ThFe₂GeC (Cmcm, #63), neutral V_C center | DFT-r2SCAN | vacancy formation energy of the most electronegative element 1.72 eV | ΔM_tot per vacancy 0.00 Bohr magnetons
DyCrGeO₅ (C2/c, #15) | DFT-r2SCAN | crystallographic density Dx 6.55 g/cm^3 | E_compound − E_competing phases 75 meV atom⁻¹
Mn₂WSi (manganese tungsten silicide) (Fm-3m, #225) | DFT-r2SCAN | volume 11.9 A^3/atom
Nb4Tc2O15 (P-1) | DFT-r2SCAN | maximum local magnetic moment 1.35 Bohr magnetons | μ_0M_s 0.00 T | energetic preference for ferromagnetism over the lowest-lying alternative ordering -132 meV per magnetic atom